Calculated properties

TM run on BaAg2Zn2 (space group I4/mmm) (remark: doubtful: it includes the strain energy of another functional's geometry) finished: energy of formation = -0.09 eV/atom
MACE-MPA-0 (machine-learned potential) run on AlGa5As4Sb2 (space group Pmm2) finished: energy of formation = -0.28 eV/atom
PET-OMat-S (machine-learned potential) run on intermetallic MnFe3Zn2Al2 (space group Fmmm) (remark: doubtful: it relaxed to a cell whose proportions differ from the given one's by over 8%) finished: energy of formation = -0.14 eV/atom
DFT (PBEsol) run on titanium vanadium aluminum nitride Ti2V2AlN3 (space group P6_3/mmc) finished: energy of formation = -1.42 eV/atom
DFT (PBEsol) run on La2Co3CuAs4 (space group P-4m2) finished: energy of formation = -0.79 eV/atom
hybrid DFT (HSE06) run on intermetallic Co3Pd5Ni2 (space group P3m1) (remark: doubtful: it includes the strain energy of another functional's geometry) finished: energy of formation = -0.10 eV/atom
RPA@r²SCAN run on intermetallic TaTi5 (space group P6/mmm) finished: energy of formation = 0.05 eV/atom
PBEsol+D3 run on calcium copper gallium silicide Ca2Cu4Ga3Si (space group P-4m2) (remark: doubtful: it includes the strain energy of another functional's geometry) finished: energy of formation = -0.32 eV/atom
SevenNet-0 (machine-learned potential) run on Hf5TiSi6 (space group C2) finished: energy of formation = -0.83 eV/atom
PET-OMat-S (machine-learned potential) run on Ag3Pd3Ca2SrBa3 (space group C2) finished: energy of formation = -0.43 eV/atom
MACE-MPA-0 (machine-learned potential) run on Rb3CsTeSSe4 (space group Cm) finished: energy of formation = -0.81 eV/atom
DFT (PBEsol) run on MoVSi2Ge2 (space group Aem2) finished: energy of formation = -0.38 eV/atom
PET-OMAD-S (machine-learned potential) run on V3Ru2Ga2 (space group R-3m) finished: energy of formation = -0.33 eV/atom
PET-OMAD-S (machine-learned potential) run on lanthanum scandium lutetium sulfide LaSc3Lu4S12 (space group Pm) finished: energy of formation = -1.85 eV/atom
DFT (LDA) run on intermetallic TaW2Mo (space group Immm) (remark: doubtful: it includes the strain energy of another functional's geometry) finished: energy of formation = -0.10 eV/atom
DFT (LDA) run on SnGeSe3 (space group P2_1/c) (remark: doubtful: it includes the strain energy of another functional's geometry) finished: energy of formation = -0.29 eV/atom